First-principles data

formula & space group & system & functional & remark & result \\
\hline
wurtzite AlN & P63mc & Si on Al's site next to a vacancy of N, charge -3, spin 1/2, about Cs symmetry, nucleus: N with 4 Al at 1.88 to 1.93 Å, 3.8 Å from the atom with the most spin, mean of 2 alike & PBEsol on HSE06 geometries & - & isotropic hyperfine parameter A$_{iso}$ of ¹⁴N 10.7 MHz; axial part b of the ¹⁴N hyperfine interaction (A∥ = a$_{iso}$ + 2b) 1.57 MHz; e²Qq/h (¹⁴N) 0.07 MHz; site spin magnetisation (Voronoi-cell integration) 0.035 electrons \\
wurtzite GaN & P63mc & Be on Ga's site next to interstitial Be, charge +1, Cs symmetry, local vibrational mode: the 7th highest of 10, in a phonon gap & r²SCAN & its lab check passed, but had no case like this & harmonic vibrational wavenumber 466 cm-1 \\
amorphous GeO2 & - & one HF molecule, at one cell's lowest site, centred 2.4 Å from the nearest atom of the undisturbed glass, closest contact H to O 1.45 Å & PBE0-D3(BJ) on r2SCAN+rVV10 geometries & not checked against measurements; a learned potential made the glass & dissolution energy (referenced to the free gas, negative if favorable) -0.55 eV \\
gaseous GaF(OH) & - & name: fluoro(hydroxo)gallium & G0W0@ωB97X-D3(BJ)//ωB97X-D3(BJ) & not checked against measurements & BE of occupied level 7 (levels counted from the highest, degeneracies grouped) 15.6 eV; BE of occupied level 8 (levels counted from the highest, degeneracies grouped) 17.4 eV; BE of occupied level 9 (levels counted from the highest, degeneracies grouped) 27.5 eV; BE of occupied level 10 (levels counted from the highest, degeneracies grouped) 30.3 eV; BE of occupied level 11 (levels counted from the highest, degeneracies grouped) 31.3 eV; BE of occupied level 12 (levels counted from the highest, degeneracies grouped) 35.2 eV \\
Na_i near the a-HfO$_{2}$/a-InGaZn$_{4}$O$_{7}$ interface & - & 1.0 Å into the amorphous InGaZn4O7 from interface 2, bonded to 6 O + 1 Zn at charge +1 & HISS & one site in one model; shallow levels aren't counted; includes a wider rearrangement of the stack; the defect moves or rebonds away from this site & q for E$_{VBM}$ ≤ E$_{F}$ ≤ E$_{CBM}$ in a-InGaZn$_{4}$O$_{7}$ 1 e \\
a single Ag adatom on Ta(110) under 1.5% of biaxial compression & - & - & transition-state theory on PBEsol with r2SCAN+rVV10's prefactor & not checked against measurements & site-to-site jump frequency per path along the easiest direction at 25 °C 1.7e+07 s⁻¹; site-to-site jump frequency per path along the easiest direction at 100 °C 1.6e+08 s⁻¹; site-to-site jump frequency per path along the easiest direction at 250 °C 2e+09 s⁻¹; site-to-site jump frequency per path along the easiest direction at 400 °C 7.9e+09 s⁻¹ \\
uncoated Cu$_{2}$O(111) substrate & - & ordered monolayer of the sulfonic acid C6H6O3S (R-SO3H → RSO3* + H*, R = phenyl, H* on a surface anion), 4.84 molecules per nm², 3 per cell & rev-vdW-DF2 & this kind of calculation missed its lab check; such tilts were far too large; a non-stoichiometric surface may be more stable; not every molecule is bonded to the surface; protons moved, so the layer isn't quite the equation's product; includes a rearrangement of the surface & tail tilt ⟨θ⟩ from the surface normal 51.7 degrees \\
hydroxylated monoclinic HfO2(-111), with 2.3 terminal OH and 2.3 bridging OH per nm² & - & O atom (in C8H10O2Ru; bonded to C, and to Hf of the surface) of the adsorbed product of the step Ru(dmbd)(CO)3 → Ru(dmbd)(CO)2* + CO (dmbd = 2,3-dimethylbutadiene), coverage 0.76 per nm² & PBEsol ΔSCF on r2SCAN+rVV10 geometries & its lab check passed, but had no case like this; the product may have lower forms & O 1s BE (vs. E$_{vac}$ of the adsorbate-free surface, one-point calibration to experiment) 537.95 eV; O 1s relative binding energy (substrate line set to zero) 2.60 eV \\
SiH$_{2}$I$_{2}$ on Me-amd-precovered Co/Si-terminated CoSi(100) (3.2 Me-amd/nm²) & - & 1.56 nm² cell, Me-amd: N,N'-dimethylacetamidinate & rev-vdW-DF2 & this method missed its lab check on clean surfaces; it may split as it lands; an adsorbate has partly split; an adsorbed state may be short-lived; the layer has a lower arrangement that the search missed; the clean surface's cell may differ in width; it binds differently on the clean surface & coverage-induced change in adsorption energy from the clean surface (positive if weaker) 1.92 eV \\
hydroxylated (0001) surface of α-Al$_{2}$O$_{3}$ with a bridging OH density of 15.3 nm⁻² & - & surface O atom (bonded to 2 Al, and to Si of the adsorbate; level with the adsorbate-free surface's top heavy atom; one of 2 alike) beside the adsorbed product of the step O-H* + O-SiH(NMe2)2* → (O)2SiH(NMe2)* + HNMe2 (earlier: SiH(NMe2)3 binds at O-H and loses NMe2 as HNMe2), coverage 0.73 per nm² & r2SCAN ΔSCF on r2SCAN+rVV10 geometries & its lab check passed, but had no case like this; the product may have lower forms & O 1s BE (vs. E$_{vac}$ of the adsorbate-free surface, one-point calibration to experiment) 535.05 eV; O 1s relative binding energy (substrate line set to zero) 0.81 eV; O 1s core-level shift excluding final-state screening, relative to the same line of the substrate 0.44 eV; O 1s final-state shift vs. the substrate line 0.37 eV \\
amorphous oxide of In and Zn in the atomic ratio 5:1 & - & In atom (bonded to 6 O at 2.08 to 2.40 Å), defect-free, quenched sample 3 & r2SCAN with semicore states & such values missed their lab check, which had only other elements; a learned potential made the glass & QCC C_Q for In-115 -283 MHz \\
a shorted capacitor of polar (Pca21) ZrO2 (001) between Mo(110) electrodes & - & 8 cation planes thick, bcc Mo strained to fit the film, abrupt single-domain model, polarization counted from cubic fluorite, with 1/2 O added for each outermost cation at its top interface & LDA on r2SCAN+rVV10 geometries & not checked against measurements; such voltages were far off in lab checks, mostly with the wrong sign & built-in voltage V$_{bi}$ (top minus bottom electron barrier, D = 0) -0.10 V \\
β-Si$_{3}$N$_{4}$ & - & nearest-neighbor Si$_\text{N}$–C$_\text{N}$ pair, charge +1, spin 1/2, on the N site with 3 Si at a mean 1.73 Å and the N site with 3 Si at a mean 1.73 Å, about C1 symmetry, nucleus: N with 3 Si at 1.70 to 1.76 Å, 2.81 Å from the atom with the most spin & HSE06 & this charge is never the stable one & p-projected spin magnetization within the atom's PAW sphere 0.072 electrons \\
CH$_{3}$OH_ads on rhodium (100) & - & - & rev-vdW-DF2 & - & shortest O-Rh distance (adsorbate O, surface Rh) 2.24 Å; d_C–H of the adsorbed species 1.10 Å; d_C–O of the adsorbed species 1.45 Å; d_O–H of the adsorbed species 0.98 Å \\
shorted capacitor of wurtzite Al0.67Sc0.33N (0001) on Pt(111) and under Zr-ended ZrN(111) & - & 8 cation planes thick, ordered alloy with zigzag chains of the rarer cation, fcc Pt and rock-salt ZrN strained to fit the film, abrupt single-domain model, polarized away from the top interface & spin-polarized r2SCAN+rVV10 on geometries relaxed without spin & the same calculation in HSE06 missed its lab check & n-type SBH (polarization away from the interface) 0.99 eV; conduction-band offset from the electrode Fermi level (P toward the interface) 2.26 eV; p-type SBH (polarization away from the interface) 2.40 eV; Φ$_{p}$ (P pointing toward the interface) 1.14 eV \\
(101)-oriented α-cristobalite SiO$_{2}$ with a single-silanol surface concentration of 4.9 × 10¹⁴ cm⁻² & - & surface O atom (bonded to Si, and to Si of the adsorbate; 0.3 Å below the adsorbate-free surface's top heavy atom) beside the adsorbed product of the step O-SiHMe2* + O3 → O-SiMe2(OOOH)* (earlier: SiH2Me2 binds at O-H and loses H as H2), coverage 0.61 per nm² & PBEsol ΔSCF on r2SCAN+rVV10 geometries & its lab check passed, but had no case like this; the product may have lower forms & O 1s BE (vs. E$_{vac}$ of the adsorbate-free surface, one-point calibration to experiment) 537.64 eV; O 1s relative binding energy (substrate line set to zero) -0.30 eV \\
amorphous Ga2O3 & - & Ga atom (bonded to 4 O; to 5 O without the defect; 2.38 Å from the defect) at an O vacancy (charge +2; the missing O was bonded to 3 Ga; nearest metals Ga at 1.9 Å, Ga at 2.4 Å, Ga at 2.7 Å, Ga at 3.0 Å and Ga at 3.2 Å) & LAK on r2SCAN geometries & such values missed their lab check; a learned potential made the glass & ⁷¹Ga quadrupole coupling constant (C_Q) -13.8 MHz \\
hexagonal La2O3 & P-3m1 & Cu on La's site, charge +1, spin 1/2, about C1 symmetry, nucleus: La with 7 O at 2.29 to 2.70 Å, 2.68 Å from the atom with the most spin & r2SCAN on HSE06 geometries & a lower, rearranged state exists; the isotropic part lacks core polarization & isotropic hyperfine constant a$_{iso}$ of ¹³⁹La -7.05 MHz; lanthanum-139 axial hyperfine parameter b (with A∥ = a + 2b) 28.9 MHz \\
m-HfO$_{2}$(001) between two Ti$_{3}$AlC(001) contacts & - & Al atom (bonded to 1 O at 1.86 Å and 6 Ti at 2.73 to 3.18 Å; 2.8 Å from the defect's centre; in the electrode's outer plane) at Si on Ti's site (in the electrode's outer plane) in a stack & LAK ΔSCF on r2SCAN geometries & atoms' shifts narrowly missed their lab check; one small model of the interface; atoms move off their sites; the stack's own moments are left out & Fermi-level-referenced Al 2p binding energy (calibrated with one measured line) 73.06 eV \\
bare Ir(111) slab & - & O atom (in C2CoNO3; bonded to C; O-C 1.14 Å) of reacted Co(CO)3(NO) (split into C2CoNO3 (on Ir) and CO (on Ir)), coverage 0.98 per nm² & RPBE ΔSCF on r2SCAN+rVV10 geometries & its lab check passed, but had no case like this; other products may be lower; a charge-transfer final state, so the main line may lie higher & O 1s core-level binding energy relative to E$_{F}$ (calibrated against one experimental peak) 532.11 eV \\
bare GaAs (110) substrate & - & C atom (bonded to 3 H and C; one of 2 alike) of intact adsorbed AlMe2(OiPr), coverage 0.74 per nm² & r2SCAN+rVV10 & - & r(C-H) 1.09 Å; d_C-C 1.51 Å; perpendicular height above the outermost heavy atom of the adsorbate-free substrate 2.9 Å \\
amorphous oxide of Ga and Zn in the atomic ratio 1:5 & - & O atom (bonded to 1 Ga and 3 Zn; 3.23 Å from the defect) at interstitial H (charge +1; as a hydroxyl; nearest metals Zn at 2.4 Å, Ga at 2.5 Å, Zn at 2.6 Å, Zn at 2.6 Å and Zn at 2.8 Å) & r²SCAN & such values missed their lab check; a learned potential made the glass; includes a lasting rearrangement of the glass & ¹⁷O quadrupolar coupling constant C_Q 2.38 MHz; electric field gradient asymmetry parameter 0.87 \\
CH$_{2}$OH on Ru(0001) with 9.8 preadsorbed CO per nm² & - & 1.02 nm² cell & RPBE//rev-vdW-DF2 & the same calculation in rev-vdW-DF2 missed its lab check on clean surfaces & ΔE$_{f}$ (vs. CH$_{4}$(g), H$_{2}$O(g), H$_{2}$(g)) 2.19 eV; coverage-induced change in adsorption energy from the clean surface (positive if weaker) 0.49 eV \\
bimolecular gas-phase exchange MoF$_{5}$ + BCl$_{3}$ → MoClF$_{4}$ + BCl$_{2}$F & - & - & ωB97X-D3(BJ) & - & entropy of the doublet transition state relative to the separated reactants at 298 K and 1 bar -176.4 J/(mol K); ZPE(TS) − ΣZPE(isolated reactants) for the doublet path 2.6 kJ mol⁻¹ \\
reaction Mo(N(CH3)2)2* → Mo(CH3NCH2)(N(CH3)2)* + H* on Mo/Si-terminated tetragonal MoSi2(110) & - & - & r2SCAN+rVV10//rev-vdW-DF2 & the same calculation in rev-vdW-DF2 missed its lab check; the barrier may be too low, as DFT didn't follow the whole path & forward activation barrier from the adsorbed reactant 0.65 eV \\
TiN & Fm-3m & Y migration by the vacancy mechanism, on Ti's site, paired with a vacancy of Ti, rich limits set by the pure elements or spontaneous vacancies, ignoring other compounds & optB86b-vdW on r2SCAN geometries & the same calculation in r2SCAN missed its lab check; diffusion in real samples may be far faster & E$_{a}$ for diffusion, equilibrium c$_{v}$, Ti-rich 6.08 eV; E$_{a}$ for diffusion, equilibrium c$_{v}$, N-rich 3.57 eV \\
ferroelectric Pca2_1 Hf$_{0.5}$Zr$_{0.5}$O$_{2}$(001) film sandwiched between Mo(110) electrodes under short-circuit conditions & - & 8 cation planes thick, ordered alloy, bcc Mo strained to fit the film, abrupt single-domain model, polarization counted from cubic fluorite, polarized from bottom to top, with one added O atom in the top electrode, one per 79 Å², neutral cell & LDA on r2SCAN+rVV10 geometries & not checked against measurements & raw formation energy of an added O atom with respect to O$_{2}$ at 0 K -2.66 eV \\
uncoated wurtzite-phase ZnO (10$\bar{1}$0) & - & ordered monolayer of the amine C8H19N (R-NH2 → RNH2*, R = octyl), 3.98 molecules per nm², 2 per cell & r2SCAN+rVV10 on rev-vdW-DF2 geometries & this kind of calculation missed its lab check; such changes were mostly too negative & WF shift vs. uncoated substrate (flat-band vacuum-level step) -2.46 eV \\
non-crystalline InGaZnO$_{4}$ & - & In atom (with a share of the trapped electrons; neighbours O at 2.14, 2.18, 2.30 and 2.32 Å; nearest metal Ga at 2.61 Å; 1.52 Å from the defect) at an O vacancy with one H 2.6 Å away (charge -1; as H on metal; the missing O was bonded to 1 In, 1 Ga and 1 Zn; the metals nearest to the vacant site are In at 1.5 Å, Ga at 1.6 Å, Ga at 2.6 Å, Ga at 3.5 Å and Ga at 3.6 Å) & LAK on r2SCAN geometries & such values missed their lab check, which had only other elements; a learned potential made the glass; the structure isn't a minimum in HSE06; metals trap two of the electrons, and in HSE06 such forms are almost never as stable as charge +1 & QCC C_Q for In-115 -283 MHz; electric field gradient asymmetry parameter 0.52 \\
interstitial Ni in amorphous Y$_{2}$Si$_{2}$O$_{7}$ & - & charge +1, Fermi level at mid-gap, mean over cells' lowest sites & DD-PBE0 on r2SCAN geometries & not checked against measurements; a learned potential made the glass & solution energy relative to a free nickel atom -2.82 eV \\
H out-diffusion at the Al-terminated (110) face of γ-TiAl & - & indices of the four-atom cell, the most weakly bound atom of an adsorbed layer of 10.2 H atoms/nm² (7 per cell), with the others left on the surface, from its most stable site 2.15 to 5 Å deep to that up to 2.15 Å deep & r2SCAN+rVV10 on rescaled rev-vdW-DF2 geometries & not checked against measurements; the slab may have a lower magnetic state & overall energy barrier without zero-point correction 0.59 eV \\
AlCl3I* → AlCl3* + I* step on the (101) face of Al/Cu-terminated θ-CuAl2 & - & - & rev-vdW-DF2 & this method puts whole depositions too far uphill & reaction energy at infinite separation of the adsorbed species -0.67 eV \\